When the reaction LaCp3 → La(C5H5)2* + C5H5* (LaCp3 = tris(cyclopentadienyl)lanthanum) on a-HfO₂ (6.7 OH/nm²) (10 Pa gas pressure, 1.19 nm² cell) is calculated with transition-state theory on optB88-vdW//r2SCAN+rVV10 (remark: r2SCAN+rVV10 missed its lab check on sticking probabilities; one patch of a glass that a learned potential made; with estimated vibrations), the log10 of the surface reaction rate constant relative to the adsorbed state, k in s⁻¹, T = 250 °C is 6.0.